First-principles data

When VAcO4 (space group I41/amd) is calculated with r2SCAN shifted to the HSE06 gap, the n(0) is 1.95, the high-frequency relative permittivity is 3.82, the optical constant n at 589 nm is 2.00, the Δn (long-wavelength limit) is 0.149, the birefringence Δn at 589 nm is 0.162 and the Abbe coefficient is 30.
When GaLi2H5 (space group I41/amd) is calculated with r2SCAN shifted to the HSE06 gap, the n(0) is 1.80, the high-frequency relative permittivity is 3.24, the optical constant n at 589 nm is 1.85, the Δn (long-wavelength limit) is 0.026, the birefringence Δn at 589 nm is 0.035 and the Abbe coefficient is 23.
When C14H18N4O4S2 (space group P-1) is calculated with r2SCAN+rVV10 shifted to the HSE06 gap, the n(0) is 1.79, the high-frequency relative permittivity is 3.22, the optical constant n at 589 nm is 1.89, the Δn (long-wavelength limit) is 0.460, the birefringence Δn at 589 nm is 0.638 and the photon energy hν at the 1 per micron onset of direct absorption is 3.28 eV.
We ran r2SCAN+U shifted to the HSE06 gap on Sr3Mn2ZrO9 (space group P-3m1) and found that its n(0) is 2.27, its high-frequency relative permittivity is 5.16, its optical constant n at 589 nm is 2.38, its Δn (long-wavelength limit) is 0.005, its birefringence Δn at 589 nm is 0.005 and its Abbe coefficient is 14.
We ran r2SCAN shifted to the HSE06 gap with spin–orbit coupling on AcOI (space group P4/nmm) and found that its n(0) is 2.08, its high-frequency relative permittivity is 4.34, its optical constant n at 589 nm is 2.14, its Δn (long-wavelength limit) is 0.055, its birefringence Δn at 589 nm is 0.060 and its Abbe coefficient is 28.
We ran r2SCAN shifted to the HSE06 gap with spin–orbit coupling on YbH2 (space group Pnma) and found that its n(0) is 3.23, its high-frequency relative permittivity is 10.4, its optical constant n at 589 nm is 4.48, its Δn (long-wavelength limit) is 0.115, its birefringence Δn at 589 nm is 0.369 and its photon energy hν at the 1 per micron onset of direct absorption is 1.69 eV.
When Na6H5Cl (space group C2/m) is calculated with r2SCAN shifted to the HSE06 gap, the n(0) is 1.64, the high-frequency relative permittivity is 2.69, the optical constant n at 589 nm is 1.68, the Δn (long-wavelength limit) is 0.002, the birefringence Δn at 589 nm is 0.002 and the Abbe coefficient is 21.
When Ba5B3O9Cl (space group C2221) is calculated with r2SCAN shifted to the HSE06 gap, the n(0) is 1.74, the high-frequency relative permittivity is 3.03, the optical constant n at 589 nm is 1.76, the Δn (long-wavelength limit) is 0.011, the birefringence Δn at 589 nm is 0.011 and the Abbe coefficient is 54.
We ran r2SCAN+rVV10 shifted to the HSE06 gap on C15H11F2NO (space group P-1) and found that its n(0) is 1.79, its high-frequency relative permittivity is 3.22, its optical constant n at 589 nm is 1.86, its Δn (long-wavelength limit) is 0.252, its birefringence Δn at 589 nm is 0.294 and its Abbe coefficient is 15.
When MnTa3P6O24 (space group P1) is calculated with r2SCAN+U shifted to the HSE06 gap, the n(0) is 1.71, the high-frequency relative permittivity is 2.93, the optical constant n at 589 nm is 1.74, the Δn (long-wavelength limit) is 0.026, the birefringence Δn at 589 nm is 0.030 and the Abbe coefficient is 34.
When BaSrO2 (space group P4/mmm) is calculated with r2SCAN shifted to the HSE06 gap, the n(0) is 1.88, the high-frequency relative permittivity is 3.52, the optical constant n at 589 nm is 1.92, the Δn (long-wavelength limit) is 0.000, the birefringence Δn at 589 nm is 0.000 and the Abbe coefficient is 31.
We ran r2SCAN+rVV10 shifted to the HSE06 gap on Sr3TeS2 (space group P-3m1) and found that its n(0) is 2.19, its high-frequency relative permittivity is 4.81, its optical constant n at 589 nm is 2.32, its Δn (long-wavelength limit) is 0.008, its birefringence Δn at 589 nm is 0.002 and its photon energy hν at the 1 per micron onset of direct absorption is 2.98 eV.
We ran r2SCAN shifted to the HSE06 gap on ZnMgLi2As2 (space group P-4m2) and found that its n(0) is 2.89, its high-frequency relative permittivity is 8.33, its optical constant n at 589 nm is 3.31, its Δn (long-wavelength limit) is 0.011, its birefringence Δn at 589 nm is 0.018 and its photon energy hν at the 1 per micron onset of direct absorption is 1.83 eV.
We ran r2SCAN+rVV10 shifted to the HSE06 gap on AlSBr (space group C2/m) and found that its n(0) is 1.96, its high-frequency relative permittivity is 3.83, its optical constant n at 589 nm is 2.00, its Δn (long-wavelength limit) is 0.101, its birefringence Δn at 589 nm is 0.108 and its Abbe coefficient is 30.
When PdBaRbF6 (space group Imma) is calculated with r2SCAN shifted to the HSE06 gap, the n(0) is 1.62, the high-frequency relative permittivity is 2.64, the optical constant n at 589 nm is 1.70, the Δn (long-wavelength limit) is 0.178, the birefringence Δn at 589 nm is 0.321 and the Abbe coefficient is 8.1.
When Tl2CuI3 (space group Pnnm) is calculated with r2SCAN shifted to the HSE06 gap with spin–orbit coupling, the n(0) is 2.52, the high-frequency relative permittivity is 6.33, the optical constant n at 589 nm is 2.74, the Δn (long-wavelength limit) is 0.059, the birefringence Δn at 589 nm is 0.087 and the photon energy hν at the 1 per micron onset of direct absorption is 2.72 eV.
We ran r2SCAN+U shifted to the HSE06 gap on Rb3NiPu2O9 (space group P-3m1) and found that its n(0) is 3.03, its high-frequency relative permittivity is 9.20, its optical constant n at 589 nm is 2.96, its Δn (long-wavelength limit) is 0.929, its birefringence Δn at 589 nm is 0.049 and its photon energy hν at the 1 per micron onset of direct absorption is 0.51 eV.
When MnF4 (space group Pnma) is calculated with r2SCAN+U+rVV10 shifted to the HSE06 gap, the n(0) is 1.69, the high-frequency relative permittivity is 2.84, the optical constant n at 589 nm is 1.72, the Δn (long-wavelength limit) is 0.100, the birefringence Δn at 589 nm is 0.102 and the Abbe coefficient is 24.
We ran r2SCAN shifted to the HSE06 gap on KZnBe3F9 (space group P-6c2) and found that its n(0) is 1.35, its high-frequency relative permittivity is 1.81, its optical constant n at 589 nm is 1.35, its Δn (long-wavelength limit) is 0.004, its birefringence Δn at 589 nm is 0.004 and its Abbe coefficient is 130.
When Fe2Ra3O8 (space group R-3m) is calculated with r2SCAN+U shifted to the HSE06 gap, the n(0) is 2.27, the high-frequency relative permittivity is 5.13, the Δn (long-wavelength limit) is 0.431, the birefringence Δn at 589 nm is 1.117, the photon energy hν at the 1 per micron onset of direct absorption is 1.85 eV and the calculated absorption onset energy minus bandgap is 0.20 eV.
When Ba2LuB2O6Cl (space group P21/m) is calculated with r2SCAN shifted to the HSE06 gap, the n(0) is 1.76, the high-frequency relative permittivity is 3.09, the optical constant n at 589 nm is 1.78, the Δn (long-wavelength limit) is 0.064, the birefringence Δn at 589 nm is 0.067 and the Abbe coefficient is 56.
We ran r2SCAN shifted to the HSE06 gap on Li2SiAs2 (space group Ibam) and found that its n(0) is 2.89, its high-frequency relative permittivity is 8.37, its optical constant n at 589 nm is 3.44, its Δn (long-wavelength limit) is 0.624, its birefringence Δn at 589 nm is 0.967 and its photon energy hν at the 1 per micron onset of direct absorption is 2.04 eV.
We ran r2SCAN shifted to the HSE06 gap on Sn2ZnF6 (space group P21/c) and found that its n(0) is 1.64, its high-frequency relative permittivity is 2.68, its optical constant n at 589 nm is 1.67, its Δn (long-wavelength limit) is 0.020, its birefringence Δn at 589 nm is 0.024 and its Abbe coefficient is 28.
We ran r2SCAN+rVV10 shifted to the HSE06 gap on GaBrCl (space group C2/m) and found that its n(0) is 1.93, its high-frequency relative permittivity is 3.71, its optical constant n at 589 nm is 1.99, its Δn (long-wavelength limit) is 0.186, its birefringence Δn at 589 nm is 0.222 and its Abbe coefficient is 20.